Computed values

* sarcopside-type Ni3(PO4)2 (space group P21/c): r²SCAN+U average electron effective mass 7.60 mₑ
* C$_{7}$H$_{3}$N$_{2}$NaO$_{6}$ (space group P3$_{1}$21): r²SCAN+rVV10 Pugh's ratio B/G 1.81, longitudinal speed of sound 4.73 km s⁻¹, transverse sound velocity 2.66 km s⁻¹, Debye-averaged speed of sound 2.96 km s⁻¹, θ$_{Debye}$ 399 K, amorphous limit of the lattice thermal conductivity 1.1 W/mK
* ZnCr2VO6 (space group P1): HSE06 theoretical lowest direct bandgap 2.56 eV
* ScFeRu (space group Imma): r2SCAN scandium 3d density of states at the Fermi energy per eV per scandium atom 0.37, iron 3d density of states at the Fermi energy per eV per iron atom 0.53, ruthenium 4d density of states at the Fermi energy per eV per ruthenium atom 0.77
* Y$_{2}$HfPt$_{9}$ (space group P4/mmm): r2SCAN CIELAB lightness L* 82, CIE a* -3, colour coordinate b* -3, colour coordinate C* (CIELAB) 4
* Li2PtH4 (space group I4/mmm): r2SCAN occupation n_5d per Pt atom 9.1, occupied Pt 5d band centre relative to the VBM -1.68 eV, occupation n_1s per H atom 1.3, occupied H 1s band centre relative to the VBM -2.93 eV
* Cs2PbCuCl5 (space group Cmc21): r²SCAN+rVV10 occupation n_5p per Cs atom 6.0, occupied Cs 5p band centre relative to the VBM -8.20 eV, occupation n_6s per Pb atom 1.9, occupied Pb 6s band centre relative to the VBM -7.67 eV, occupation n_6p per Pb atom 1.3, occupation n_3d per Cu atom 9.8
* Ba3Cu4Sb4 (space group C2/m): r²SCAN+rVV10 distance between the nearest copper and antimony atoms 2.56 Å, distance between the nearest barium and copper atoms 3.34 Å
* Sr$_{2}$ZnSb$_{2}$ (space group Cmc2$_{1}$): r²SCAN+rVV10 shifted to the HSE06 gap refractive index along the a axis at 589 nm 4.06, n$_{b}$(589 nm) 3.75, refractive index n in the crystallographic c direction at λ = 589 nm 3.85
* Sc2AsTe (space group R-3m): r2SCAN reflectance at 450 nm 32 %, reflectance at 550 nm 32 %, reflectance at 633 nm 32 %, reflectance at 650 nm 32 %
* Tl$_{8}$Pb (space group I4/mmm): r2SCAN DOS at E$_{F}$ 0.42 per eV per atom
* C$_{13}$H$_{12}$N$_{4}$O$_{2}$ (space group P2$_{1}$/m): r²SCAN+rVV10 average Bader volume of C 9.4 Å^3, average Bader volume of H 6.3 Å^3, average Bader volume of O 16.3 Å^3, average Bader volume of N 14.4 Å^3